DFT results

Task: estimate the r2SCAN result for Co substituting for Ru at the Σ5 (310)[001] symmetric tilt grain boundary in RuAl with the CsCl structure (on a Ru site at a distance of 3.2 Å from the grain boundary plane, 1 solute atom per 0.84 nm² of boundary) (remark: not checked against measurements).
Answer: E_seg relative to a substitutional site in bulk RuAl (negative if bound) 0.10 eV